DFT results

α-cristobalite SiO2(101) with 4.9 single silanols per nm², reaction O-GaMe2* + NH3 → O-GaMe(NH2)* + CH4 (co-reactant's ligand exchange; following O-H* + GaMe3 → O-GaMe2* + CH4; the grafted Ga is bonded to one O and one OH of the surface), 1.63 nm² cell by r2SCAN+rVV10 → lower bound on the TS imaginary frequency 694 cm-1
(2×1)-reconstructed Si(100) surface with each dimer atom capped by a single Cl, etch step (*O)(*Si)(*SiCl)SiCl + HCl(g) → (*Si)(*SiCl)SiCl2···*OH (HCl adding across the Si-O back bond; O inserted in one of its back bonds), 1.18 nm² surface cell by r2SCAN+rVV10 (remark: so low a frequency is only rough) → TS imaginary frequency (lower bound) 150 cm-1
β-Si3N4(0001) with 6.0 NH2 and 6.0 NH per nm², etch step (*N)SiF3 + HF(g) + HF(g) → *NH + HF(g) + SiF4(g) (HF breaking the last Si-N back bond, with a second HF as the proton's relay; once the site has reacted with 2 HF; the site also has a dative bond), 1.50 nm² cell by r2SCAN+rVV10 (remark: the reference surface relaxed to a lower form; the saddle covers only a later part of the step) → lower bound on the magnitude of the transition-state imaginary frequency 285 cm-1
hydroxylated anatase TiO2(001), with 4.7 terminal OH per nm², etch step *Ti + *OH + HF(g) + HF(g) → *Ti-F + HF(g) + H2O(g) (HF turning OH into H2O, with a second HF as the proton's relay), 1.28 nm² cell by r2SCAN+rVV10 → lower bound on the magnitude of the transition-state imaginary frequency 89 cm-1
amorphous WO3 with 4.1 OH/nm² (model of the native oxide on W), reaction O-H* + Ru(PhEt)(Et-chd) → O-Ru(PhEt)(Et-chd·H)* (Ru(PhEt)(Et-chd) = (1-ethyl-1,4-cyclohexadiene)(ethylbenzene)ruthenium), 1.46 nm² supercell by r2SCAN+rVV10 (remark: one patch of a glass that a learned potential made) → lower limit of the transition-state imaginary frequency 981 cm-1
W(110) (clean surface), reaction C4H12NSi* + H2 → C4H13NSi + H* at a full inhibitor layer of bis(dimethylamino)dimethylsilane (bound by SiMe2(NMe2)2 → SiC4H12N* + C2H6N*; 1.3 per nm²), 1.48 nm² supercell by r2SCAN+rVV10 (remark: the saddle covers only an earlier part of the step; the saddle may be that of another motion) → lower limit of the transition-state imaginary frequency 180 cm-1, ZPE contribution to the energy of the transition state measured from the separated reactants 0.10 eV
H-covered Si0.5Ge0.5(100) surface (2×1, 1 H on each dimer atom), etch step (*Si)Ge(OH)3 + H2O(g) → *SiH + Ge(OH)4(g) (H2O breaking the last Ge-Si back bond; once the site has reacted with 2 H2O), at the Ge atom initially coordinated to three O at 1.78, 1.79 and 1.80 Å and one Si at 2.39 Å, breaking the 2.39 Å bond, 1.22 nm² supercell by r2SCAN+rVV10 (remark: one random arrangement of the alloy; the saddle covers only part of the step; so low a frequency is only rough) → TS imaginary frequency (lower bound) 59 cm-1
otherwise H-passivated 4H-SiC (000-1) surface, reaction H(g) + SiH3* → SiH2* + H2(g) (abstraction by a radical) at a surface C atom, a neighbouring C is H-terminated, 0.98 nm² supercell by r2SCAN+rVV10 (remark: the saddle may be that of another motion; so low a frequency is only rough) → TS imaginary frequency (lower bound) 118 cm-1
amorphous Si2N2O terminated with 1.7 NH2, 3.4 OH and 3.4 NH groups per nm², etch step (*NH)2(*O)SiF + HCl(g) → (*NH)(*O)SiClF + *NH2 (HCl breaking the Si-N back bond), starting coordination of the Si site: 1 F at 1.59 Å + 1 O at 1.64 Å + 2 N at 1.69, 1.71 Å, scissile bond 1.71 Å, A_cell = 1.18 nm² by r2SCAN+rVV10 (remark: one patch of a glass that a learned potential made; one site of one small amorphous model; the saddle covers only a later part of the step; the surface is metastable, as it has a lower form; so low a frequency is only rough) → TS imaginary frequency (lower bound) 26 cm-1
OH-terminated amorphous Ta2O5 (4.7 OH nm⁻²), etch step *Ta + *OH + HF(g) → *Ta-F + H2O(g) (HF turning OH into H2O), at a site with one Ta that starts bonded to O at 1.88, O at 1.93, O at 1.98, O at 2.01, O at 2.02 and O at 2.14 Å, 1.27 nm² cell by r2SCAN+rVV10 (remark: one patch of a glass that a learned potential made; the saddle covers only a later part of the step; the surface is metastable, as it has a lower form; so low a frequency is only rough) → TS imaginary frequency (lower bound) 143 cm-1
clean AlN(10-10) surface, reaction Ge (adatom) + Al (top layer) → Ge (top layer) + Al (adatom) (an adatom's exchange into the top layer), 1.23 nm² surface cell by r2SCAN+rVV10 → lower bound on the TS imaginary frequency 92 cm-1
AlN(10-10), with one F on each top Al and one H on each top N, etch step *NH + HBr(g) → Br (on 1 Al) + *NH-H (HBr splitting its H-Br bond), 0.93 nm² cell by r2SCAN+rVV10 (remark: so low a frequency is only rough) → TS imaginary frequency (lower bound) 163 cm-1